{"formula": "ZnTe", "sg": "F-43m", "case": "uniaxial strain ε = -3% along [110]", "xc": "PBE", "total energy per atom referenced to zero strain [meV/atom]": 5.273, "applied uniaxial stress (σ > 0 for tension) [GPa]": -1.936}
{"formula": "ordered In0.5Al1.5O3", "sg": "R3", "case": "(11-20) biaxial strain, ε_∥ = +3%, ε_⊥ = 0", "xc": "SevenNet-0+D3(BJ) (machine-learned potential)", "total energy per atom referenced to zero strain [meV/atom]": 22.71, "mean in-plane stress (negative in compression) [GPa]": 11.96}
{"formula": "SiO2", "sg": "I-4", "case": "-0.75% biaxial strain in the (110) plane", "xc": "PET-OMAD-S (machine-learned potential)", "total energy per atom referenced to zero strain [meV/atom]": 0.338, "mean in-plane stress (negative in compression) [GPa]": -0.429}
{"formula": "NiSi", "sg": "Pmmn", "case": "(001) biaxial strain, ε_∥ = +1.5%, ε_⊥ = 0", "xc": "PET-OMat-S (machine-learned potential)", "total energy per atom referenced to zero strain [meV/atom]": 5.767, "mean in-plane stress (negative in compression) [GPa]": 5.089}
{"formula": "Ba3ZrTi2O9", "sg": "P4/mmm", "case": "-1% biaxial strain in the (001) plane", "xc": "rigid-ion Morse (force field)", "total energy per atom referenced to zero strain [meV/atom]": 2.583, "mean in-plane stress (negative in compression) [GPa]": -3.114}
{"formula": "ordered Zr0.5Ti0.5Si2", "sg": "F222", "case": "[100] axis strained by +2.4%, remaining dimensions unchanged", "xc": "PET-OMat-S (machine-learned potential)", "total energy per atom referenced to zero strain [meV/atom]": 7.193, "applied uniaxial stress (σ > 0 for tension) [GPa]": 6.000}
{"formula": "Cu2InScO4", "sg": "P-3m1", "case": "-0.75% (11-20) biaxial strain", "xc": "PBE", "total energy per atom referenced to zero strain [meV/atom]": 1.449, "mean in-plane stress (negative in compression) [GPa]": -2.132}
{"formula": "Al7As4Sb3", "sg": "R3m", "case": "(0001) biaxial strain, ε_∥ = -4.5%, ε_⊥ = 0", "xc": "PBE", "total energy per atom referenced to zero strain [meV/atom]": 52.67, "mean in-plane stress (negative in compression) [GPa]": -7.788}
{"formula": "Pb2ZrNbO6", "sg": "P4/mmm", "case": "[001] axis strained by -2.25%, remaining dimensions unchanged", "xc": "PBE", "remark": "doubtful", "total energy per atom referenced to zero strain [meV/atom]": 7.624}
{"formula": "cubic BaZrO3", "sg": "Pm-3m", "case": "(001) biaxial strain, ε_∥ = +1.5%, ε_⊥ = 0", "xc": "rigid-ion Morse (force field)", "total energy per atom referenced to zero strain [meV/atom]": 8.929, "mean in-plane stress (negative in compression) [GPa]": 6.162}
{"formula": "Sc2AlN3", "sg": "P-3m1", "case": "uniaxial strain ε = +1.6% along [0001]", "xc": "PBE", "total energy per atom referenced to zero strain [meV/atom]": 3.414, "applied uniaxial stress (σ > 0 for tension) [GPa]": 7.002}
{"formula": "MoO3", "case": "2D slab, in-plane ε_xx = ε_yy = -1.6%", "xc": "PET-OMAD-S (machine-learned potential)", "total energy per atom referenced to zero strain [meV/atom]": 4.675, "average in-plane stress σ_2D (+ tensile, − compressive) [N/m]": -2.809}
{"formula": "C", "case": "2D slab, in-plane ε_xx = ε_yy = -1%", "xc": "LDA", "total energy per atom referenced to zero strain [meV/atom]": 7.191, "average in-plane stress σ_2D (+ tensile, − compressive) [N/m]": -4.538}
{"formula": "Cs4ZrSnI12", "sg": "R-3m", "case": "+1.5% (11-20) biaxial strain", "xc": "PET-MAD-S 1.6+D3(BJ) (machine-learned potential)", "total energy per atom referenced to zero strain [meV/atom]": 1.226, "mean in-plane stress (negative in compression) [GPa]": 0.366}
{"formula": "TaNbO5", "sg": "Pmm2", "case": "under +2.4% shear between [100] and [010]", "xc": "PBEsol", "total energy per atom referenced to zero strain [meV/atom]": 0.510, "shearing stress [GPa]": 0.485}
{"formula": "zinc blende BP", "sg": "F-43m", "case": "(001) biaxial strain, ε_∥ = +2.4%, ε_⊥ = 0", "xc": "WC", "total energy per atom referenced to zero strain [meV/atom]": 17.22, "mean in-plane stress (negative in compression) [GPa]": 9.268}